Computed values

Crystal	Space group	Theory	Remark	Energy of mixing from PdTe5 and PdSe5 in the P2/m structure [meV/atom]
PdTe3Se2	#10	PBEsol	doubtful: the cell and its end members may not have kept one structure	-20.76